At the DFT (r2SCAN) level, InBiO$_3$ (R-3) (T = 300 K) shows a lattice thermal conductivity within one 100 nm grain (a) of 2.6 W/(m K), a lattice thermal conductivity within one 100 nm grain (b) of 2.6 W/(m K) and a lattice thermal conductivity within one 100 nm grain (c) of 2.0 W/(m K).